DFT results

parallel bilayer of boron phosphide on MoS2 sliding from AbA Bc to AbA Ca stacking, stacking notation starts at the bottom, capitals mark anions, common in-plane lattice imposed on the layers
functional: LDA
remark: not checked against measurements; the LDA lacks long-range dispersion
interlayer binding energy (in AbA Bc stacking): 13.79 meV/Å²

heterostructure of monolayer WS2 on polar monolayer CuGaP2Se6, (2×2)/(1×1) supercell, lattice mismatch taken up by the polar layer, its dipole and Cu side facing WS2
functional: rev-vdW-DF2
remark: not checked against measurements
Eb: 18.92 meV/Å^2
vertical distance between the nearest atomic planes of adjacent layers: 3.310 Å
V(top vacuum) − V(bottom vacuum): 0.227 V

monolayer PtSe2 on monolayer GaSe in parallel alignment, on sliding from AbbA BcA to AbbA CaB registry, stacking notation starts at the bottom, capitals mark anions, common in-plane lattice imposed on the layers
functional: optB86b-vdW
remark: not checked against measurements; sensitive to the choice of valence shells
interlayer binding energy (in AbbA CaB stacking): 20.52 meV/Å²
sliding barrier (out of AbbA CaB stacking): 19.36 meV per unit cell
sliding barrier per area (out of AbbA CaB stacking): 1.597 meV/Å²
sliding barrier (out of AbbA BcA stacking): 18.18 meV per unit cell
peak interlayer shear stress (out of AbbA CaB stacking): 365 MPa

3-layer stack of BN in Ab Ca Ac stacking, registry given bottom first, anions in caps
functional: r2SCAN+rVV10
remark: not checked against measurements
interlayer binding energy per interface: 20.68 meV/Å^2
electrostatic potential step Δφ across the slab (vacuum above minus below): -119.6 mV
out-of-plane 2D polarisation (positive upwards): -1.059 pC/m

a 6-layer stack of WS2 in AbA BcB AbA BcB AbA BcB stacking, sites lettered from the bottom, anions in capitals
functional: r2SCAN+rVV10
remark: not checked against measurements
interlayer binding energy per interface: 22.39 meV/Å^2

a 5-layer stack of MoS2 in AbA BaB AbA BaB AbA stacking, sites lettered from the bottom, anions in capitals
functional: r2SCAN+rVV10
remark: not checked against measurements
interlayer binding energy per interface: 22.36 meV/Å^2
electrostatic potential step Δφ across the slab (vacuum above minus below): 0.0 mV
out-of-plane 2D polarisation (positive upwards): 0.000 pC/m

heterostructure of monolayer HfS2 on polar monolayer CuInP2S6, (√3×√3)R30° on (1×1), polar layer strained to fit, with HfS2 on its Cu-free face and its dipole pointing away from that face
functional: rev-vdW-DF2
remark: not checked against measurements
Eb: 17.32 meV/Å^2
vertical distance between the nearest atomic planes of adjacent layers: 3.030 Å
V(top vacuum) − V(bottom vacuum): -0.459 V

van der Waals heterostructure of monolayer WS2 on polar monolayer Al2Se3 (α-In2Se3 structure), 2×2/√3×√3 stacking, 30° rotation, mismatch taken up by the polar layer, its dipole and fourfold-coordinated side facing WS2
functional: rev-vdW-DF2
remark: not checked against measurements
Eb: 16.31 meV/Å^2
vertical distance between the nearest atomic planes of adjacent layers: 3.420 Å
V(top vacuum) − V(bottom vacuum): 1.698 V

monolayer ZrS2 on monolayer GaSe in parallel alignment, on sliding from AbbA BcA to AbbA CaB registry, stacking notation starts at the bottom, capitals mark anions, common in-plane lattice imposed on the layers
functional: LDA
remark: not checked against measurements; the LDA lacks long-range dispersion
interlayer binding energy (in AbbA BcA stacking): 11.03 meV/Å²

parallel GaS homobilayer undergoing a sliding-induced stacking transition from AbbA BccB to AbbA CaaC, registry given bottom first, anions in caps
functional: LDA
remark: not checked against measurements; the LDA lacks long-range dispersion
Eb: 8.49 meV/Å^2

multilayer MoSe2 with 4 layers in an AbA–CaC–BcB–CbC arrangement, registry given bottom first, anions in caps
functional: r2SCAN+rVV10
remark: not checked against measurements
interlayer binding energy per interface: 21.84 meV/Å^2
electrostatic potential step Δφ across the slab (vacuum above minus below): 98.9 mV
out-of-plane 2D polarisation (positive upwards): 0.876 pC/m

5-layer WSe2 with AbA BaB AcA CbC BcB stacking, registry given bottom first, anions in caps
functional: LDA
remark: not checked against measurements; the LDA lacks long-range dispersion
interlayer binding energy per interface: 12.94 meV/Å^2

antiparallel-stacked PtS2 bilayer (interlayer sliding, AbC AcB → AbC BaC), ε_biaxial = +4%, registry given bottom first, anions in caps
functional: LDA
remark: not checked against measurements; the LDA lacks long-range dispersion
Eb: 16.22 meV/Å^2

bilayer of α-In2Se3 (fourfold side down) on α-In2Se3 (fourfold side up) sliding from AcBbA BaAcB to AcBbA CbBaC stacking, registry given bottom first, anions in caps
functional: LDA
remark: not checked against measurements; the LDA lacks long-range dispersion
interlayer binding energy (in AcBbA CbBaC stacking): 10.49 meV/Å²

van der Waals heterostructure of monolayer PtSe2 on polar monolayer Ga2S3 (α-In2Se3 structure), 1x1 on 1x1, misfit strain in the polar layer, its P away from PtSe2, 6-coordinate side at the interface
functional: optB86b-vdW
remark: not checked against measurements
Eb: 22.65 meV/Å^2
vertical distance between the nearest atomic planes of adjacent layers: 2.800 Å
V(top vacuum) − V(bottom vacuum): -1.261 V

antiparallel-stacked HfS2 bilayer (interlayer sliding, AbC AcB → AbC BaC), registry given bottom first, anions in caps
functional: optB86b-vdW
remark: not checked against measurements; sensitive to the choice of valence shells
Eb: 20.71 meV/Å^2
barrier to relative in-plane translation of the layers: 11.67 meV per unit cell
interlayer sliding barrier per unit area: 1.033 meV/Å^2
peak shear stress between the layers: 249 MPa